Calculated properties

monoclinic Ge1 In2 O7 Si1 [Cm], -1% biaxial strain in the (010) plane; RPBE+D3; calculated minimum direct band gap 2.788 eV